Calculated properties

HfTaZr [I4mm] by DFT (PBEsol) → average DOS within approximately ±0.2 eV of the Fermi level 1.601 states/eV per atom, average v_F 3.529 10⁵ m/s, structural energy difference relative to the P3m1 form 16.92 meV/atom
CoPtNi2Si4 [I4mm], -2.4% biaxial strain in the (001) plane by HISS → average DOS within approximately ±0.2 eV of the Fermi level 0.167 states/eV per atom, strain energy 15.96 meV/atom, mean in-plane normal stress in the tension-positive convention -9.640 GPa
ordered Hf0.5Zr0.5Mn2 [F-43m, cubic], magnetic configuration: parallel by DFT-LDA → average DOS within approximately ±0.2 eV of the Fermi level 1.238 states/eV per atom, spin polarization P close to the Fermi level 22.88 %, maximum local spin moment 0.564 μB
MoIr2Co [Cmcm] by DFT (r2SCAN) → average DOS within approximately ±0.2 eV of the Fermi level 0.850 states/eV per atom